With PBE, we obtain for In-site Mg (Mg_{In}) in InGaAl2O6 (space group R3) (1 in 4) a substitutional energy of -0.76 eV.

Calculations on chlorine at the tellurium position (Cl<sub>Te</sub>) (site 3 of 4) in WMoTe<sub>4</sub> (space group #11) (1 in 16) with SevenNet-l3i5 (machine-learned potential) (remark: doubtful: it includes the strain energy of another functional's geometry) yield a substitutional energy of -0.51 eV.

With PET-MAD-S 1.6 (machine-learned potential), we obtain for indium at the silicon position (In<sub>Si</sub>) in TaSiC<sub>2</sub> (space group #186) (1 in 8) a substitutional energy of 1.89 eV.

Calculations on a substitutional scandium dopant (Sc<sub>Ta</sub>) in Ta (space group #229) (1 in 32) with r2SCAN yield a substitutional energy of 0.99 eV.

With PBE, we obtain for copper at the ruthenium position (Cu<sub>Ru</sub>) in RuAl<sub>2</sub> (space group #139) (1 in 9) a substitutional energy of 1.81 eV.

With LDA, we obtain for silicon at the gallium position (Si<sub>Ga</sub>) (site 2 of 2) in InGa<sub>2</sub>Al<sub>3</sub>P<sub>6</sub> (space group #8) (1 in 6) (remark: doubtful: it includes the strain energy of another functional's geometry) a substitutional energy of 1.18 eV.

Calculations on germanium at the arsenic position (Ge<sub>As</sub>) in TaAs (space group #109) (1 in 18) with MACE-MPA-0+D3(BJ) (machine-learned potential) yield a substitutional energy of 0.66 eV.

With MACE-MPA-0 (machine-learned potential), we obtain for niobium at the tantalum position (Nb<sub>Ta</sub>) in TaWS<sub>4</sub> (space group #187) (1 in 4) (remark: doubtful: it includes the strain energy of another functional's geometry) a substitutional energy of -0.04 eV.